Relaxed structures from a DFT study of In on Hf's site near the interface of amorphous HfO2 on amorphous In3GaZn2O8

They can include metastable forms and reference structures, such as a clean host or a free molecule. Learned potentials proposed many of the starting structures, and made any amorphous part.

A periodic cell (Ga10Hf39In31O160Zn20, charge +1), relaxed in HSE06:
260
Lattice="11 0 0 0 11 0 0 0 26.6804" pbc="T T T"
In 1.82 9.207 0.242
O 4.422 5.81 0.292
O 5.132 10.99 0.547
Ga 0.879 4.077 0.714
O 3.656 8.329 0.669
O 10.56 5.399 0.918
In 9.73 1.828 0.969
O 0.483 7.764 1.079
Zn 5.157 1.832 1.162
O 7.115 5.266 1.412
Zn 7.007 7.379 1.551
O 8.934 7.363 1.574
O 7.287 9.6 1.741
In 9.697 9.378 1.777
In 1.968 0.925 1.864
O 0.666 2.573 1.871
O 1.996 5.061 1.932
O 0.767 10.187 1.879
In 3.712 6.528 2.048
In 4.899 9.554 2.081
O 9.269 0.359 2.431
Zn 5.989 4.099 2.426
In 8.972 5.252 2.354
Ga 0.785 6.448 2.381
O 3.608 2.135 2.451
O 6.525 2.248 2.555
Zn 7.28 0.329 2.743
O 5.429 7.6 2.736
O 9.261 3.195 2.772
O 3.135 10.42 2.943
Zn 3.063 3.829 3.235
O 2.183 7.375 3.206
O 4.655 5.031 3.404
O 10.546 5.989 3.652
In 1.558 9.244 3.695
O 5.692 10.694 3.751
Zn 4.154 0.879 3.922
O 10.286 9.086 3.878
Zn 7.854 2.534 3.994
In 0.056 3.339 4.023
O 7.93 5.606 4.228
O 0.663 1.281 4.332
In 9.968 0.098 4.521
O 1.892 4.006 4.727
In 5.753 6.541 4.659
In 9.248 7.379 4.665
O 8.016 0.655 4.869
O 7.269 8.058 4.878
In 6.595 9.852 5.445
O 3.438 1.306 5.591
O 9.801 3.662 5.63
O 7.075 3.091 5.687
O 3.822 6.891 5.675
O 1.835 9.274 5.747
Ga 8.093 4.661 5.866
In 2.598 5.241 6.231
In 1.5 1.077 6.294
O 6.322 5.497 6.348
O 4.723 9.667 6.439
Ga 3.324 8.435 6.544
O 10.623 10.995 6.536
O 9.882 7.899 6.551
In 7.622 1.417 6.912
Zn 5.506 3.569 6.899
Ga 4.235 0.379 6.985
Zn 0.301 9.137 6.984
O 7.491 10.362 7.226
O 5.574 1.544 7.408
O 3.836 4.252 7.502
O 8.81 5.291 7.46
O 1.002 5.474 7.475
In 10.558 3.939 7.671
O 0.823 2.219 7.935
Ga 9.127 7.027 7.943
O 2.7 0.244 7.956
O 9.055 2.286 8.06
Zn 6.341 6.039 8.17
O 2.769 8.07 8.26
In 10.26 0.547 8.579
O 7.513 7.551 8.729
O 6.32 4.065 8.813
O 0.436 9.737 8.867
Zn 1.438 6.681 8.977
In 7.027 9.666 9.116
O 10.383 6.996 9.293
Zn 5.432 1.325 9.441
Zn 2.107 1.896 9.374
In 2.559 9.744 9.549
In 4.287 4.441 9.555
O 5.038 10.387 9.58
O 7.294 1.237 9.757
In 8.005 3.334 9.751
O 10.011 4.212 9.788
O 5.246 6.404 9.817
O 9.016 10.028 9.765
O 3.967 2.429 9.887
O 2.634 5.63 10.246
Ga 10.467 8.776 10.265
O 10.405 1.184 10.52
O 1.295 8.02 10.71
O 2.294 0.418 10.756
Ga 9.768 5.879 10.777
In 6.979 7.04 10.969
In 3.749 7.158 11.117
O 1.63 2.939 11.189
O 7.977 5.25 11.16
O 6.652 9.065 11.199
In 8.517 0.574 11.288
O 9.132 7.636 11.332
O 3.561 9.124 11.503
Ga 5.149 10.115 11.541
In 10.591 3.015 11.576
O 8.499 2.699 11.778
Zn 0.732 0.361 11.85
In 3.535 1.895 11.928
O 4.026 4.049 12.094
In 2.011 4.76 12.105
O 10.758 9.67 12.082
O 5.405 0.878 12.236
O 10.852 5.216 12.159
O 5.386 6.729 12.528
In 1.277 8.302 12.773
Zn 8.014 4.198 12.905
O 10.781 1.489 13.148
In 9.088 8.777 13.086
O 8.089 10.739 13.105
O 2.57 6.582 13.155
Ga 4.95 5.081 13.258
O 2.573 0.986 13.561
O 5.172 9.844 13.629
O 6.367 4.099 13.82
O 1.197 3.909 13.939
O 10.665 7.474 13.851
Zn 5.838 8.038 13.947
Hf 6.321 0.403 14.229
O 7.698 7.802 14.166
Zn 3.345 10.345 14.302
O 9.16 4.598 14.417
Hf 10.94 5.565 14.357
O 2.19 8.77 14.62
Zn 9.699 0.716 14.658
Hf 1.132 2.015 14.67
O 4.268 5.287 14.983
O 5.197 1.938 15.106
Hf 3.089 6.993 15.3
O 0.377 10.926 15.422
O 8.024 0.439 15.498
O 10.398 2.447 15.638
Zn 8.265 6.726 15.598
O 4.852 7.952 15.636
Hf 5.772 3.923 15.777
O 1.461 5.901 15.798
O 5.724 10.713 16.108
O 2.43 2.366 16.195
O 9.99 5.979 16.23
O 3.039 10.722 16.257
O 7.441 2.852 16.429
Hf 9.241 3.879 16.437
O 6.883 5.481 16.386
Hf 1.325 9.741 16.672
Hf 4.276 1.194 16.801
O 7.647 7.915 17.135
O 2.387 7.847 17.215
Hf 5.783 8.921 17.152
O 4.536 3.455 17.336
Hf 7.781 0.992 17.376
O 10.698 8.326 17.497
O 0.167 4.2 17.574
Hf 0.621 6.451 17.618
Hf 2.111 3.412 17.84
O 9.407 10.711 17.955
O 9.306 2.222 18.136
O 8.632 4.754 18.198
O 5.9 1.277 18.257
Hf 7.017 6.025 18.364
O 5.246 7.381 18.375
O 7.145 10.017 18.439
Hf 8.95 8.783 18.463
O 4.461 9.886 18.477
O 1.265 10.727 18.455
O 3.348 1.883 18.646
O 2.171 5.27 18.693
Hf 10.572 0.821 19.125
O 0.961 2.276 19.075
O 5.9 4.82 19.324
Hf 5.207 2.992 19.411
Hf 10.083 3.846 19.411
Hf 3.629 8.149 19.385
O 10.667 5.99 19.526
O 8.141 7.213 19.624
O 1.548 7.77 19.773
Hf 5.861 10.695 19.955
Hf 2.487 0.711 20.083
O 6.879 2.491 20.363
O 9.78 9.032 20.434
O 9.827 2.079 20.623
Hf 1.551 5.816 20.643
O 3.651 6.559 20.643
O 4.524 1.058 20.685
O 8.735 4.653 20.705
O 2.757 9.786 20.758
O 0.515 0.178 20.895
O 5.11 9.024 20.855
O 0.508 4.048 21.019
O 4.27 3.654 21.117
O 7.453 10.724 21.111
Hf 9.305 6.498 21.177
Hf 0.806 9.069 21.239
O 2.267 1.875 21.733
Hf 7.576 3.461 21.872
O 0.178 6.967 21.922
Hf 0.261 2.208 22.095
Hf 4.416 5.45 22.191
Hf 8.651 9.644 22.155
O 6.466 5.143 22.358
O 2.311 5.616 22.531
O 8.051 7.788 22.453
Hf 4.175 2.125 22.626
Hf 3.996 9.121 22.579
O 2.087 8.517 22.793
O 10.54 9.392 22.869
O 8.944 5.418 23.032
O 4.296 0.024 23.095
O 6.279 2.295 23.098
O 9.066 2.61 23.121
O 4.837 7.303 23.19
O 4.093 3.997 23.617
O 0.531 0.752 23.705
O 0.51 3.322 23.795
Hf 7.272 6.402 23.833
Hf 1.405 6.863 23.814
O 8.675 10.824 23.893
Hf 7.649 1.629 24.473
O 3.244 1.78 24.533
Hf 9.779 4.249 24.513
Hf 10.479 10.264 24.73
O 3.842 9.19 24.804
O 6.208 0.247 24.934
O 10.996 5.933 24.922
O 6.575 8.186 24.919
O 5.751 5.64 24.978
O 2.9 6.332 25.015
Hf 4.21 0.108 25.24
Hf 1.216 1.922 25.215
O 7.988 3.538 25.184
O 0.617 8.53 25.248
O 8.488 6.176 25.478
Hf 4.592 7.376 25.492
Hf 3.934 4.341 25.594
O 10.952 0.589 26.2
O 10.605 3.156 26.169
O 2.207 3.534 26.234
O 9.289 9.203 26.241
Zn 6.825 4.562 26.32
Hf 10.066 7.135 26.349
O 6.384 8.195 26.364
In 7.272 10.236 26.44
O 2.479 0.259 26.499
O 8.154 1.154 26.453
O 5.275 3.19 26.503

A periodic cell (Ga10Hf39In31O160Zn20, net moment 1 μB), relaxed in HSE06:
260
Lattice="11 0 0 0 11 0 0 0 26.6804" pbc="T T T"
O 7.92 1.123 0.053
O 6.009 8.365 0.085
In 1.703 9.257 0.263
O 4.355 5.809 0.354
O 4.951 0.148 0.613
O 3.442 8.294 0.732
Ga 0.832 4.083 0.757
O 10.505 5.401 0.933
In 9.674 1.83 0.967
Zn 4.948 2.009 1.123
O 0.379 7.806 1.147
O 7.048 5.279 1.424
Zn 6.873 7.292 1.471
O 7.466 9.7 1.532
O 8.822 7.353 1.591
In 9.683 9.343 1.773
In 1.907 0.948 1.931
O 0.584 2.587 1.912
In 4.83 9.532 1.932
O 0.694 10.237 1.906
Zn 7.118 0.586 2.003
O 1.928 5.079 1.976
In 3.639 6.552 2.124
O 9.126 0.325 2.433
In 8.903 5.248 2.371
Ga 0.715 6.465 2.418
O 3.505 2.194 2.474
O 6.369 2.35 2.548
Zn 5.917 4.195 2.485
O 9.157 3.174 2.796
O 5.359 7.644 2.795
O 3.101 10.419 2.936
Zn 2.993 3.856 3.309
O 2.093 7.37 3.284
O 4.572 5.072 3.473
O 5.789 10.754 3.464
O 10.476 5.973 3.669
In 1.523 9.27 3.708
Zn 4.22 0.855 3.837
O 10.253 9.091 3.886
Zn 7.711 2.413 3.981
In 10.979 3.335 4.029
O 7.873 5.627 4.241
O 0.6 1.262 4.303
In 9.886 0.093 4.516
In 5.728 6.614 4.696
In 9.2 7.391 4.668
O 1.812 3.999 4.785
O 7.254 8.118 4.872
O 7.987 0.696 4.963
In 6.603 9.974 5.26
O 3.43 1.311 5.488
O 7.046 3.098 5.701
O 9.784 3.689 5.655
O 3.789 6.916 5.686
O 1.811 9.321 5.756
Ga 8.071 4.655 5.86
In 1.492 1.071 6.248
In 2.575 5.266 6.243
O 4.706 9.721 6.267
O 6.3 5.527 6.359
O 10.602 0.003 6.527
O 9.876 7.896 6.55
Ga 3.32 8.486 6.516
Ga 4.23 0.407 6.894
Zn 5.489 3.598 6.883
In 7.595 1.419 6.978
Zn 0.277 9.15 6.983
O 7.375 10.355 7.183
O 5.53 1.575 7.396
O 3.82 4.268 7.504
O 8.788 5.291 7.468
O 0.997 5.499 7.504
In 10.557 3.954 7.672
O 2.716 0.266 7.903
O 0.829 2.22 7.91
Ga 9.133 7.022 7.946
O 9.062 2.299 8.076
Zn 6.354 6.045 8.183
O 2.804 8.105 8.245
In 10.287 0.565 8.569
O 7.526 7.543 8.743
O 6.32 4.075 8.815
O 0.46 9.751 8.865
Zn 1.462 6.714 8.99
In 7.011 9.645 9.072
O 10.394 7.008 9.292
Zn 5.4 1.307 9.41
Zn 2.117 1.917 9.351
In 2.604 9.772 9.528
In 4.295 4.458 9.554
O 4.995 10.376 9.572
O 7.271 1.245 9.711
O 9.017 10.029 9.723
In 8.008 3.352 9.751
O 10.024 4.221 9.794
O 5.26 6.411 9.838
O 3.969 2.446 9.883
O 2.652 5.646 10.252
Ga 10.486 8.789 10.258
O 10.406 1.181 10.522
O 2.302 0.435 10.736
O 1.314 8.024 10.707
Ga 9.79 5.89 10.781
In 6.997 7.045 10.99
In 3.77 7.167 11.143
O 6.631 9.062 11.148
In 8.498 0.567 11.239
O 1.637 2.95 11.181
O 8 5.256 11.166
O 9.152 7.651 11.328
O 3.56 9.134 11.546
Ga 5.152 10.117 11.538
In 10.598 3.012 11.581
Zn 0.745 0.372 11.845
O 8.5 2.69 11.764
In 3.553 1.906 11.918
O 4.04 4.056 12.105
In 2.024 4.767 12.104
O 10.793 9.674 12.081
O 5.416 0.871 12.216
O 10.866 5.217 12.166
O 5.404 6.739 12.55
In 1.319 8.313 12.781
Zn 8.044 4.198 12.906
O 8.053 10.689 13.019
In 9.118 8.789 13.084
O 10.832 1.509 13.159
O 2.596 6.583 13.161
Ga 4.97 5.084 13.273
O 2.624 1.002 13.563
O 5.208 9.851 13.672
O 6.39 4.088 13.801
O 10.698 7.481 13.855
O 1.237 3.926 13.951
Zn 5.874 8.043 13.982
O 7.733 7.737 14.103
Hf 6.366 0.41 14.21
Zn 3.379 10.364 14.331
O 9.198 4.588 14.416
Hf 10.974 5.571 14.369
O 2.24 8.764 14.643
Zn 9.802 0.732 14.704
Hf 1.202 2.026 14.686
O 4.322 5.298 15.009
O 5.22 1.923 15.1
Hf 3.137 6.997 15.342
O 8.086 0.45 15.386
O 0.507 10.951 15.396
Zn 8.297 6.716 15.576
O 10.456 2.44 15.664
O 4.899 7.974 15.676
Hf 5.83 3.897 15.777
O 1.491 5.909 15.812
O 2.476 2.373 16.233
O 10.017 5.948 16.25
O 5.877 10.765 16.186
O 3.135 10.714 16.29
O 7.495 2.808 16.389
Hf 9.267 3.862 16.438
O 6.962 5.448 16.391
Hf 1.385 9.74 16.683
Hf 4.356 1.21 16.851
O 7.656 7.939 17.067
Hf 5.826 8.933 17.2
Hf 7.8 0.919 17.315
O 4.675 3.393 17.347
O 2.488 7.827 17.253
O 10.809 8.291 17.385
O 0.156 4.117 17.597
Hf 0.661 6.417 17.636
O 9.487 10.693 17.671
Hf 2.037 3.319 17.911
O 9.264 2.087 18.239
O 8.653 4.661 18.218
O 5.961 1.274 18.329
Hf 9.057 8.815 18.346
Hf 7.099 6.024 18.354
O 5.329 7.398 18.44
O 4.515 9.9 18.529
O 7.236 10.028 18.516
O 1.305 10.681 18.479
O 3.381 1.892 18.685
O 2.199 5.189 18.707
O 0.917 2.145 19.13
Hf 10.505 0.575 19.229
O 5.996 4.813 19.335
Hf 10.072 3.686 19.433
Hf 3.65 8.159 19.413
Hf 5.259 3 19.455
O 10.717 5.891 19.506
O 8.375 7.191 19.493
O 1.543 7.739 19.765
O 10.042 9.496 20
Hf 5.911 10.706 20.025
Hf 2.516 0.693 20.103
O 6.843 2.445 20.522
Hf 1.56 5.792 20.636
O 3.652 6.552 20.648
O 4.535 1.041 20.734
O 9.85 1.954 20.698
O 8.735 4.509 20.732
O 2.741 9.735 20.756
O 5.087 9.037 20.915
O 0.654 0.202 21.007
O 0.505 4.006 21.037
Hf 9.341 6.347 21.133
O 4.319 3.688 21.162
Hf 0.734 9.089 21.196
O 7.354 10.637 21.357
O 2.322 1.935 21.732
O 0.146 6.993 21.886
Hf 7.52 3.483 22.006
Hf 0.333 2.156 22.08
O 8.085 7.614 22.078
Hf 4.415 5.501 22.23
O 6.434 5.203 22.405
O 2.286 5.648 22.544
Hf 3.936 9.162 22.617
Hf 8.234 9.529 22.645
Hf 4.18 2.157 22.67
O 1.996 8.587 22.836
O 10.253 9.397 22.801
O 4.238 0.059 23.141
O 8.901 5.379 23.07
O 6.232 2.358 23.273
O 8.95 2.623 23.266
O 4.786 7.37 23.263
O 0.627 0.687 23.726
O 4.071 4.069 23.654
O 0.47 3.261 23.814
Hf 7.293 6.589 23.776
Hf 1.381 6.89 23.821
O 7.23 8.632 24.189
O 8.661 10.946 24.206
Hf 9.756 4.215 24.525
O 3.23 1.845 24.579
Hf 7.563 1.699 24.702
Hf 10.535 10.261 24.679
O 10.969 5.922 24.91
O 3.82 9.23 24.873
O 6.147 0.257 25.003
O 5.795 5.871 25.035
O 2.85 6.353 25.066
O 0.629 8.515 25.238
Hf 4.16 0.155 25.302
Hf 1.188 1.914 25.261
O 8.048 3.555 25.423
O 8.432 6.299 25.47
Hf 3.841 4.389 25.609
Hf 4.529 7.427 25.621
In 7.348 9.839 25.99
O 10.834 0.6 26.185
O 10.615 3.151 26.2
O 9.375 9.141 26.23
O 2.179 3.53 26.297
Zn 6.769 4.679 26.293
Hf 10.037 7.104 26.35
O 5.262 3.251 26.405
O 2.354 0.306 26.5

A periodic cell (Ga10Hf39In31O160Zn20, net moment 1 μB), relaxed in HSE06:
260
Lattice="11 0 0 0 11 0 0 0 26.6804" pbc="T T T"
O 5.972 8.171 -0.002
O 4.329 5.752 0.33
In 1.697 9.224 0.276
O 4.806 0.122 0.603
O 3.449 8.275 0.713
Ga 0.869 4.107 0.757
O 10.515 5.407 0.943
Zn 5.115 1.936 1.141
In 9.778 1.897 1.064
O 0.367 7.802 1.14
O 7.057 5.234 1.436
Zn 6.864 7.262 1.447
O 7.4 9.865 1.402
O 8.804 7.38 1.579
In 1.999 0.934 1.849
In 9.561 9.436 1.753
O 0.674 2.595 1.915
In 4.915 9.517 1.909
O 0.694 10.259 1.879
O 1.942 5.095 1.981
In 3.655 6.548 2.102
Zn 7.214 0.457 2.447
In 8.915 5.291 2.38
Ga 0.729 6.487 2.421
O 9.239 0.449 2.486
O 3.579 2.182 2.463
Zn 5.946 4.146 2.527
O 6.443 2.304 2.608
O 9.234 3.242 2.829
O 5.376 7.629 2.781
O 3.12 10.405 2.906
Zn 3.026 3.836 3.286
O 2.112 7.392 3.269
O 4.596 5.067 3.468
O 5.749 10.683 3.583
O 10.489 6.014 3.679
In 1.514 9.29 3.674
Zn 4.189 0.83 3.856
O 10.224 9.128 3.857
Zn 7.815 2.498 4.021
In 0.027 3.377 4.062
O 7.88 5.637 4.25
O 0.619 1.321 4.364
In 9.927 0.128 4.536
In 5.735 6.606 4.687
In 9.213 7.425 4.667
O 1.86 4.034 4.773
O 7.99 0.695 4.944
O 7.257 8.11 4.893
In 6.6 9.942 5.356
O 3.44 1.307 5.517
O 7.068 3.119 5.719
O 9.79 3.713 5.67
O 3.803 6.927 5.689
O 1.811 9.329 5.735
Ga 8.078 4.69 5.882
In 2.594 5.282 6.249
In 1.502 1.088 6.277
O 6.303 5.538 6.367
O 4.714 9.713 6.352
O 10.61 0.007 6.549
Ga 3.31 8.491 6.514
O 9.883 7.913 6.556
Ga 4.234 0.414 6.928
Zn 5.499 3.605 6.895
In 7.607 1.434 6.967
Zn 0.295 9.158 6.989
O 7.423 10.372 7.219
O 5.548 1.579 7.408
O 3.828 4.271 7.512
O 8.79 5.309 7.492
O 1.005 5.502 7.503
In 10.561 3.964 7.686
O 2.716 0.276 7.93
O 0.829 2.234 7.932
Ga 9.134 7.044 7.952
O 9.064 2.306 8.084
Zn 6.353 6.058 8.189
O 2.78 8.111 8.241
In 10.282 0.567 8.581
O 7.524 7.56 8.749
O 6.323 4.083 8.824
O 0.46 9.756 8.877
Zn 1.46 6.715 8.991
In 7.017 9.659 9.101
O 10.396 7.015 9.298
Zn 5.412 1.319 9.426
Zn 2.117 1.919 9.367
In 2.599 9.772 9.538
In 4.297 4.46 9.56
O 5.005 10.386 9.584
O 7.28 1.249 9.733
O 9.022 10.034 9.747
In 8.011 3.355 9.756
O 10.026 4.226 9.803
O 5.257 6.418 9.842
O 3.973 2.449 9.893
O 2.65 5.647 10.255
Ga 10.488 8.792 10.267
O 10.412 1.188 10.529
O 2.307 0.435 10.75
O 1.315 8.023 10.717
Ga 9.789 5.895 10.784
In 6.994 7.047 10.995
In 3.764 7.169 11.148
O 1.638 2.95 11.191
O 7.998 5.26 11.17
O 6.632 9.062 11.169
In 8.509 0.576 11.258
O 9.151 7.651 11.333
O 3.56 9.136 11.545
Ga 5.15 10.119 11.546
In 10.6 3.017 11.588
Zn 0.747 0.371 11.849
O 8.504 2.697 11.773
In 3.553 1.907 11.926
O 4.037 4.056 12.11
In 2.023 4.769 12.108
O 10.791 9.675 12.09
O 5.416 0.874 12.227
O 10.867 5.224 12.17
O 5.399 6.738 12.553
In 1.312 8.311 12.788
Zn 8.036 4.203 12.907
O 8.055 10.691 13.032
In 9.113 8.788 13.088
O 10.821 1.502 13.16
O 2.593 6.582 13.166
Ga 4.967 5.084 13.276
O 2.618 0.998 13.567
O 5.2 9.847 13.671
O 6.385 4.085 13.805
O 1.227 3.92 13.95
O 10.691 7.482 13.863
Zn 5.869 8.042 13.983
O 7.727 7.734 14.103
Hf 6.36 0.407 14.212
Zn 3.372 10.359 14.331
O 9.193 4.586 14.414
Hf 10.968 5.57 14.367
O 2.233 8.76 14.648
Zn 9.791 0.72 14.704
Hf 1.19 2.022 14.682
O 4.316 5.293 15.011
O 5.214 1.92 15.099
Hf 3.133 6.992 15.343
O 8.077 0.448 15.393
O 0.496 10.941 15.393
Zn 8.292 6.713 15.574
O 10.444 2.43 15.662
O 4.894 7.968 15.676
Hf 5.821 3.893 15.777
O 1.486 5.901 15.806
O 2.469 2.363 16.224
O 10.011 5.945 16.247
O 5.865 10.755 16.18
O 3.126 10.704 16.291
O 7.484 2.805 16.391
Hf 9.259 3.856 16.429
O 6.954 5.445 16.387
Hf 1.376 9.728 16.677
Hf 4.344 1.201 16.842
O 7.648 7.935 17.065
O 2.478 7.817 17.25
Hf 5.819 8.927 17.201
Hf 7.79 0.916 17.317
O 4.654 3.393 17.343
O 10.802 8.286 17.383
O 0.153 4.11 17.583
Hf 0.656 6.41 17.629
O 9.477 10.684 17.669
Hf 2.034 3.313 17.901
O 9.257 2.08 18.233
O 8.652 4.656 18.208
O 5.943 1.264 18.315
Hf 7.094 6.016 18.349
Hf 9.05 8.807 18.344
O 5.324 7.387 18.438
O 4.507 9.888 18.532
O 7.228 10.024 18.519
O 1.296 10.669 18.476
O 3.368 1.879 18.674
O 2.193 5.181 18.697
O 0.906 2.138 19.117
Hf 10.495 0.566 19.222
O 6.001 4.794 19.329
Hf 5.243 2.988 19.439
Hf 10.076 3.677 19.416
Hf 3.648 8.148 19.417
O 10.713 5.883 19.494
O 8.372 7.18 19.486
O 1.54 7.733 19.766
O 10.026 9.485 20.005
Hf 5.903 10.699 20.027
Hf 2.503 0.677 20.087
O 6.835 2.417 20.49
Hf 1.554 5.783 20.626
O 3.648 6.533 20.638
O 4.518 1.028 20.722
O 9.839 1.945 20.688
O 8.733 4.5 20.71
O 2.735 9.729 20.759
O 5.082 9.024 20.915
O 0.641 0.191 21
O 0.496 3.996 21.027
O 4.304 3.675 21.14
Hf 9.338 6.335 21.123
Hf 0.728 9.08 21.198
O 7.342 10.628 21.368
O 2.305 1.918 21.72
O 0.136 6.983 21.877
Hf 7.507 3.482 21.954
Hf 0.316 2.146 22.071
O 8.075 7.584 22.067
Hf 4.398 5.481 22.225
O 6.423 5.19 22.373
O 2.271 5.637 22.53
Hf 4.151 2.141 22.65
Hf 3.931 9.152 22.62
Hf 8.239 9.498 22.627
O 1.99 8.574 22.833
O 10.253 9.383 22.805
O 4.28 0.048 23.143
O 8.887 5.354 23.064
O 6.214 2.337 23.223
O 8.924 2.628 23.231
O 4.759 7.347 23.259
O 4.053 4.035 23.627
O 0.595 0.689 23.721
O 0.444 3.261 23.804
Hf 7.28 6.548 23.775
Hf 1.36 6.875 23.816
O 7.224 8.594 24.156
O 8.641 10.924 24.192
Hf 9.757 4.211 24.53
Hf 7.545 1.663 24.586
O 3.214 1.832 24.561
Hf 10.517 10.253 24.691
O 10.94 5.919 24.901
O 3.822 9.216 24.856
O 5.765 5.789 24.987
O 6.182 0.24 25.103
O 2.8 6.287 25.052
O 0.617 8.506 25.234
Hf 4.142 0.145 25.299
Hf 1.159 1.908 25.261
O 8.03 3.49 25.436
O 8.419 6.237 25.476
Hf 3.855 4.325 25.598
Hf 4.48 7.37 25.581
In 7.261 9.665 25.998
O 10.757 0.626 26.178
O 10.63 3.184 26.208
O 9.352 9.124 26.203
O 2.186 3.493 26.297
Zn 6.745 4.656 26.305
O 2.287 0.28 26.417
O 5.273 3.197 26.401
Hf 10.029 7.106 26.363
O 7.96 1.613 26.676
